First-principles data

[r²SCAN+rVV10] ordered Ga0.75Al0.25N [P3m1]: reciprocal of the direction-averaged inverse hole effective mass = 0.566 mₑ
[GGA-PBE] Sr2HfTiO6 [P4/m]: reciprocal of the direction-averaged inverse hole effective mass = 1.251 mₑ
[GGA-PBEsol] InB3O6 [C2]: reciprocal of the direction-averaged inverse hole effective mass = 2.658 mₑ
[optB88-vdW] TiSiC2 [R3m]: reciprocal of the direction-averaged inverse hole effective mass = 1.415 mₑ
[optB88-vdW] Al3P3N8 [R-3m] (remark: doubtful): reciprocal of the direction-averaged inverse hole effective mass = 0.734 mₑ
[GGA-PBEsol] InGa2N3 [P3m1], [1-100] axis strained uniaxially by -2.4%: reciprocal of the direction-averaged inverse hole effective mass = 0.193 mₑ, energy relative to the unstrained structure = 4.997 meV/atom, uniaxial stress σ (positive in tension) = -5.043 GPa
[GGA-PBEsol] TaNbO5 [P2/m], ε_biax = +0.75% in the (001) plane (remark: doubtful): reciprocal of the direction-averaged inverse hole effective mass = 5.162 mₑ
[r²SCAN] ordered Ge1.5Si1.5N4 [Cc], ε_biax = +0.75% in the (001) plane (remark: doubtful): reciprocal of the direction-averaged inverse hole effective mass = 1.462 mₑ
[GGA-PBE] Cu2InGaO4 [P-3m1], +2% uniaxial strain along [0001] (remark: doubtful: the gap is so narrow that the bands may be inverted): reciprocal of the direction-averaged inverse hole effective mass = 2.340 mₑ
[LDA] HfF2I2 [Cmmm], under an applied pressure of 1 GPa: reciprocal of the direction-averaged inverse hole effective mass = 0.642 mₑ
[r²SCAN+D3(BJ)-ATM] beta-indium(II) selenide [P6_3/mmc], ε_biax = -1.5% in the (0001) plane: reciprocal of the direction-averaged inverse hole effective mass = 0.280 mₑ, energy relative to the unstrained structure = 3.668 meV/atom, mean biaxial stress (tension positive) = -1.343 GPa [observed: unstrained InSe (hexagonal): hole mass = 0.5 m_e (in the basal plane)]
[r²SCAN] In2Al8P5Sb5 [Cm], [010] axis strained uniaxially by +3%: reciprocal of the direction-averaged inverse hole effective mass = 0.351 mₑ, energy relative to the unstrained structure = 6.767 meV/atom, uniaxial stress σ (positive in tension) = 2.785 GPa